Calculated properties

LiSc4Fe3Ir8 [Pm-3m, #221] / r2SCAN meta-GGA / theoretical density: 13.14 g/cm³ / energy relative to competing phases: 95 meV atom⁻¹ / E_coh: 6.13 eV per atom / electronic DOS g(EF): 0.26 per eV per atom
Ra2Ba2O(O2)3 [P4/nmm, #129] / HSE06 hybrid DFT / volume per atom: 19 A^3/atom